{"formula": "gas-phase dissociation BCl2(OPh) → BCl2 + OPh", "xc": "CCSD(T)//ωB97X-D3(BJ)", "remark": "not checked against measurements", "bond dissociation energy at 0 K [eV]": 5.00}
{"formula": "the gas-phase dissociation P(NEtMe)2(OH) → P(NEtMe)2 + OH", "xc": "r²SCAN-D4//ωB97X-D3(BJ)", "remark": "not checked against measurements", "bond dissociation energy at 0 K [eV]": 3.94}